First-principles data

| crystal | space group | system | functional | remark | result |
|---|---|---|---|---|---|
| ScTi₄Mg₅ | P4/mmm | - | DFT (PBEsol) | - | heat of formation 0.2 eV atom⁻¹ |
| Sc₅Ag₄Cd | P4/mmm | - | MACE-MPA-0 (machine-learned potential) | - | Hill shear modulus 33.61 GPa; Hill-averaged Young's modulus 86.90 GPa; elastic stiffness coefficient c11 96.27 GPa; elastic stiffness coefficient c12 55.52 GPa; elastic stiffness coefficient c13 57.49 GPa; elastic stiffness coefficient c33 95.91 GPa |
| BaScPd₂Sb₂ | P3̄m1 | - | LAK | doubtful: it includes the strain energy of another functional's geometry | heat of formation -1.0 eV atom⁻¹ |
| Mg4Zn3O7 | R-3m | at 8 GPa | DFT (PBEsol) | - | direction-averaged hole mass m_h (harmonic mean) 1.181 m₀ |
| Cs₃K₂AuBi₂ | R3̄m | - | PET-OMat-S (machine-learned potential) | - | bulk modulus K 12 GPa |
| Mo₂WCo₅Ni₄ | Pmm2 | - | SevenNet-l3i5 (machine-learned potential) | - | volume per atom 12 Å3/atom |
| Ba₂Rh₂Zn | Immm | - | PET-MAD-S 1.6 (machine-learned potential) | - | heat of formation -0.4 eV atom⁻¹ |
| Lu₄ZrAg₅ | P4/mmm | [001]–[110] shear strain: +3.6% | r2SCAN meta-GGA | - | calculated electronic band gap 0.0 eV |
| Na3PO4 | I-42m | on the lattice of Ag3PO4 | DFT (PBEsol) | - | direction-averaged hole mass m_h (harmonic mean) 4.897 m₀ |
| Cr₂ZnN | P6₃/mmc | - | RPA@r2SCAN | - | heat of formation -0.2 eV atom⁻¹ |
| CrAlF₆ | R3̄ | - | HSE06 hybrid DFT | - | largest local spin magnetic moment μ_spin 2.854 μB |
| Ga₂AlB₂P₅ | R3m | - | DFT (PBEsol) | - | volume per atom 17 Å3/atom |